| compound | symmetry | case | method | result |
|---|---|---|---|---|
| PbSnTe2 | Pmma | - | r2SCAN | lattice constant a 7.891 Å; lattice constant b 4.482 Å; lattice constant c 7.744 Å; density 7.047 g/cm³; mean distance to the nearest neighbour 3.228 Å; shortest distance from Sn to its first shell of neighbours 3.204 Å |
| tetragonal cadmium zinc sulfide (Cd<sub>6</sub>ZnS<sub>7</sub>) | I-4m2 | -2% isotropic strain within the (110) plane | LDA | volume 22.9 Å³ per atom |